{"formula": "oxygen interstitial (O_i) in a-In-Ga-Zn-O with In:Ga:Zn = 1:1:2", "case": "at a site where it rests at charge 0 as a peroxide ion, with O bonded to Ga at 1.93 Å, In at 2.19 Å, and O bonded to In at 2.07 Å, Zn at 2.20 Å, Fermi level at the conduction band minimum, against ½O2", "xc": "r2SCAN", "remark": "a learned potential made the glass; not checked against measurements, and a related check on crystals missed; a single hole may be bound too weakly; one site in one model", "formation energy in charge state -1 [eV]": 0.22}
{"formula": "a-HfO2 (6.7 OH/nm²)", "case": "H2O adsorbed on a full inhibitor layer of ethanol (bound by EtOH + OH* → C2H5O* + H2O; 5.9 per nm²), lateral cell area: 1.19 nm²", "xc": "HSE06-D3(BJ)//r²SCAN+rVV10", "remark": "r2SCAN+rVV10 missed its lab check on layers' densities and losses; one patch of a glass that a learned potential made; the reference surface relaxed to a lower form", "molecular ΔE_ads (negative for binding) [eV]": -0.98}
{"formula": "nickel atom replacing molybdenum in a free-standing 2H-MoTe2 monolayer", "xc": "rev-vdW-DF2", "remark": "not checked against measurements", "neutral formation energy relative to fcc Ni and bcc Mo [eV]": 2.17}
{"formula": "Ca-doped antipolar orthorhombic Pbca ZrO2 with 3.12% Ca on the cation sites and 1.56% charge-compensating O vacancies on the O sites", "case": "-2% biaxial strain relative to the polar phase's (001) plane, lowest-energy orientation for this phase, one Zr31CaO63 SQS cell", "xc": "PBEsol", "remark": "not checked against measurements", "total energy relative to the ferroelectric orthorhombic (Pca2_1) film [meV per formula unit]": -38.7}
{"formula": "InGaZnO4", "sg": "P2/m", "case": "Sn on Ga's site next to interstitial F, Ga and Zn ordered in rows, charge 0", "xc": "r2SCAN", "remark": "such values missed their lab check", "average initial-state O 1s core-level shift (CLS, binding-energy scale) from pristine bulk for 2 atoms in the shell 2.0 Å from the defect center, lower in value of the shell's 2 environments [eV]": -0.11, "O 1s BE shift vs. defect-free bulk in the initial-state approximation (single atom 2.0 Å from the defect centre, higher-valued of 2 environments at this distance) [eV]": 0.24, "initial-state shift in O 1s core-electron binding energy (ΔCEBE) from its perfect-crystal value, for a single atom 2.7 Å from the defect center [eV]": 0.47, "initial-state shift in O 1s core-electron binding energy (ΔCEBE) from its perfect-crystal value, for a single atom 3.0 Å from the defect center [eV]": 0.37, "initial-state O 1s core-level binding-energy shift relative to the perfect crystal (single atom 3.1 Å from the defect center, lower value of the 2 inequivalent sites at that distance) [eV]": -0.44, "initial-state ΔEB(O 1s) w.r.t. perfect crystal (avg. of 2 atoms at r = 3.1 Å from defect center, higher-valued of 2 site types at this r) [eV]": -0.17}
{"formula": "initially clean Ge(100)-p(2×2) with buckled dimers after adsorption of 4.7 Cl atoms per nm²", "case": "lateral cell area of 1.28 nm²", "xc": "r²SCAN+rVV10", "remark": "from a provisional projection", "⟨ICOHP⟩ of Cl–Ge bonds, added Cl bound to 1 Ge [eV]": -6.46, "avg. Cl-Ge bond order from ICOBI, added Cl on 1 Ge": 0.90}
{"formula": "the reaction CH3C(O)O* → CH3CO* + O* on Cu(111)", "xc": "r²SCAN+rVV10//rev-vdW-DF2", "remark": "not checked against measurements", "ΔE_rxn (species adsorbed separately) [eV]": 1.48}
{"formula": "one O atom replacing one Si atom 0.4 Å under the Si-terminated (021) face of ZrSi2", "case": "axes c < a < b, O relaxes off the site", "xc": "RPBE on rescaled rev-vdW-DF2 geometries", "remark": "the same calculation in rev-vdW-DF2 missed its lab check on pure metals", "O_Si defect formation energy with chemical potentials from gas-phase H2O minus H2 for O and the elemental solid for Si [eV]": -0.58, "E_seg (vs. equivalent site 5.3 Å deep, negative when this site is preferred) [eV]": -2.80}
{"formula": "Co", "sg": "P63/mmc", "case": "cleavage through a sheet of interstitial H in the (0001) plane, 19.12 H per nm² or 1 per primitive cell of the plane, neutral cell, cut between atomic planes 1.98 Å apart", "xc": "r²SCAN+rVV10 on rescaled PBEsol geometries", "remark": "not checked against measurements", "relaxed W_sep (total for the two surfaces) [J/m^2]": 3.41}
{"formula": "BH2 adsorbed on Rh(111) already carrying 6.0 Cl adatoms per square nanometre", "case": "simulation cell of 1.01 nm² in the surface plane", "xc": "optB88-vdW//rev-vdW-DF2", "remark": "the same calculation in rev-vdW-DF2 missed its lab check on clean surfaces", "reaction energy of formation from gaseous BH3 and gaseous H2 [eV]": -1.85, "adsorption energy difference from the bare surface (positive if weaker) [eV]": 0.26}
{"formula": "dissociation of adsorbed CH2CHCC into adsorbed CHCHCC and H on Mo(111)", "xc": "optB88-vdW//rev-vdW-DF2", "remark": "the same calculation in rev-vdW-DF2 missed its lab check", "forward activation barrier from the adsorbed reactant [eV]": 0.66}
{"formula": "an O vacancy with added F near the interface of amorphous Al2O3 on amorphous InGaZn4O7", "case": "2.2 Å into the amorphous InGaZn4O7 from interface 1", "xc": "HISS", "remark": "one site in one model; a lower structure may be missing; not checked against measurements", "F binding energy with EF at the valence band edge of a-InGaZn4O7 (free-atom reference, positive = bound) [eV]": 3.49, "dissociation energy for release of a free F atom, EF at midgap of a-InGaZn4O7 [eV]": 5.18}
{"formula": "BaIr2B2", "sg": "I4/mmm", "case": "r2SCAN structure", "xc": "PBEsol + Boltzmann transport with a constant relaxation time", "remark": "the same calculation in r2SCAN missed its lab check on Hall coefficients for a constant mean free path", "ordinary low-field Hall coefficient RH for B ∥ a at 295 K (negative for electrons) [×10⁻¹⁰ m³/C]": -9.22, "weak-field ordinary Hall constant at 295 K for a c-axis field (positive if hole-like) [×10⁻¹⁰ m³/C]": 10.8, "direction-averaged ordinary low-field Hall coefficient RH at 295 K (negative for electrons) [×10⁻¹⁰ m³/C]": -2.56}
{"formula": "gaseous RuCl(CO)4⁻", "case": "singlet, anion of: tetracarbonylchlororuthenium", "xc": "ωB97X-D3(BJ)", "largest C–Ru–Cl bond angle [degrees]": 180}
{"formula": "surface decomposition of SiBr3Cl* to SiBr3* + Cl* on the Si termination of Mo3Si(110)", "xc": "harmonic transition-state theory on rev-vdW-DF2", "remark": "this method missed its lab check on barriers; DFT didn't follow the whole path", "log10 of the forward rate coefficient in s⁻¹ at 200 °C": 10.4, "log10 of the forward rate coefficient in s⁻¹ at 300 °C": 10.7, "log10 of the forward rate coefficient in s⁻¹ at 400 °C": 11.0, "300 °C reverse rate constant per site at unit coverages, log10(k/s⁻¹)": -1.9, "common logarithm of the reaction probability per molecule striking the surface from the gas at 300 °C": -1.1}
{"formula": "bare Ir(111) surface", "case": "C atom (bonded to 3 H, and to Ir of the surface) of intact adsorbed CH3, surface coverage 0.98 nm⁻²", "xc": "RPBE ΔSCF on r²SCAN+rVV10 geometries", "C 1s BE (vs. EF, one-point calibration to experiment) [eV]": 282.65}